{"formula": "Tl2Pu3TeO12", "sg": "C2", "xc": "r²SCAN", "enthalpy of formation [eV per atom]": -2.11}
{"formula": "CsTlCeBr6", "sg": "P-31c", "xc": "r2SCAN+rVV10", "enthalpy of formation [eV per atom]": -1.64}
{"formula": "tetragonal EuRhGeH", "sg": "P4/nmm", "xc": "r²SCAN", "Eu–H nearest-neighbor distance [angstrom]": 2.39, "Rh–Ge nearest-neighbor distance [angstrom]": 2.44}
{"formula": "K4ZnU3N8", "sg": "R-3m", "xc": "r²SCAN", "number of 5f electrons per uranium atom in filled states": 2.6, "centroid of the occupied U 5f PDOS (E_VBM = 0) [eV]": -1.47, "number of 2p electrons per nitrogen atom in filled states": 3.9, "centroid of the occupied N 2p PDOS (E_VBM = 0) [eV]": -1.94}